Formula, Symmetry, System, Functional, Remark, m_h* (harmonic average over directions) [m_0], experiment
Hf2ZrBa3O9, P4/mmm, -3% uniaxial deformation along [001], revPBE, doubtful, 1.171, -
alpha-tin selenide, Pnma, +2.25% uniaxial deformation along [010], r2SCAN, doubtful, 0.251, "unstrained SnSe (orthorhombic, distorted NaCl, Pnma): hole mass = 0.15 m_e"
ordered In0.875Al0.125P0.875As0.125, Pm, -, PBEsol, -, 0.137, -
Na4RhO4, I4/m, -, PBE, doubtful, 4.390, -